{"compound": "Ta2VC3", "space_group": "Immm, no. 71", "method": "rSCAN", "remark": "doubtful: it includes the strain energy of another functional's geometry", "TaC–VC mixing energy (Fm-3m endmembers as reference) [meV/atom]": 29.12}